Ag3Ga4 [P-1] was studied in r²SCAN, where its optical reflectivity R at 450 nm equals 77 %, its optical reflectivity R at 550 nm equals 76 %, its optical reflectivity R at 633 nm equals 76 % and its optical reflectivity R at 650 nm equals 76 %.
Within r²SCAN, monoclinic CaAu8Ga2 [C2/m] is found to have an optical reflectivity R at 450 nm of 69 %, an optical reflectivity R at 550 nm of 72 %, an optical reflectivity R at 633 nm of 73 % and an optical reflectivity R at 650 nm of 73 %.
Within r²SCAN, hexagonal La2IrGe3 [P6/mmm] is found to have an optical reflectivity R at 450 nm of 43 %, an optical reflectivity R at 550 nm of 48 %, an optical reflectivity R at 633 nm of 49 % and an optical reflectivity R at 650 nm of 49 %.
hexagonal ScZrCS [P-6m2] was studied in r²SCAN, where its optical reflectivity R at 450 nm equals 45 %, its optical reflectivity R at 550 nm equals 42 %, its optical reflectivity R at 633 nm equals 38 % and its optical reflectivity R at 650 nm equals 37 %.
tetragonal MgPd4Zn2Sn [P4/mmm] was studied in r²SCAN, where its optical reflectivity R at 450 nm equals 36 %, its optical reflectivity R at 550 nm equals 52 %, its optical reflectivity R at 633 nm equals 71 % and its optical reflectivity R at 650 nm equals 75 %.
orthorhombic Ti5TaIr6 [Immm] was studied in r²SCAN, where its optical reflectivity R at 450 nm equals 57 %, its optical reflectivity R at 550 nm equals 57 %, its optical reflectivity R at 633 nm equals 57 % and its optical reflectivity R at 650 nm equals 57 %.
Within r²SCAN, tetragonal SrMn2C2 [I4/mmm] is found to have an optical reflectivity R at 450 nm of 28 %, an optical reflectivity R at 550 nm of 38 %, an optical reflectivity R at 633 nm of 41 % and an optical reflectivity R at 650 nm of 41 %.
Within r²SCAN, tetragonal Ba2CaB18 [P4/mmm] is found to have an optical reflectivity R at 450 nm of 32 %, an optical reflectivity R at 550 nm of 32 %, an optical reflectivity R at 633 nm of 31 % and an optical reflectivity R at 650 nm of 30 %.